First-principles data

crystal	space group	case	method	cell volume per atom [Å3/atom]
Ge<sub>3</sub>C	P-3m1, #164	-	TM	17
CaSrBaB<sub>2</sub>O<sub>6</sub>	Cm, #8	-	SevenNet-0 (machine-learned potential)	14
SnAgZn<sub>2</sub>Pd<sub>4</sub>	P4/mmm, #123	-	PBEsol	15
ordered Si<sub>0.5</sub>Ge<sub>0.5</sub>	Pmma, #51	under 2 GPa	GFN1-xTB (tight binding)	23
Bi<sub>2</sub>CdBa<sub>2</sub>	Cmc2<sub>1</sub>, #36	-	HSE06	40
Sc<sub>3</sub>Cd<sub>3</sub>As<sub>3</sub>SeS<sub>2</sub>	Cm, #8	-	r2SCAN	27
MnGe	P2<sub>1</sub>3, #198	-	CHGNet 0.3.0 (machine-learned potential)	13
CuRu<sub>2</sub>NbTa<sub>2</sub>	P4mm, #99	-	r2SCAN	16
AgAuRb<sub>2</sub>Se<sub>2</sub>	C2/m, #12	-	r2SCAN	36
CdBeGe<sub>2</sub>P<sub>4</sub>	I-4, #82	-	PBEsol	20
ordered Cd<sub>0.75</sub>Hg<sub>0.25</sub>Se	Cm, #8	-	SevenNet-0+D3(BJ) (machine-learned potential)	29
Ti2SnN	P63/mmc	-	HSE12s	14